DFT results

r²SCAN run on BaTh(PO4)2 (C2, No. 5) finished: electrons per atom (filled shells, Ba 5p) = 6.0, band centre from the valence band top (filled shells, Ba 5p) = -9.86 eV, electrons per atom (filled shells, Th 6d) = 1.3, band centre from the valence band top (filled shells, Th 6d) = -3.64 eV, electrons per atom (filled shells, Th 5f) = 0.6, band centre from the valence band top (filled shells, Th 5f) = -2.22 eV
r²SCAN run on Au3Zn4Ga (P4/mmm) finished: electrons per atom (filled shells, Ga 4p) = 2.8, band centre from the Fermi level (filled shells, Ga 4p) = -4.47 eV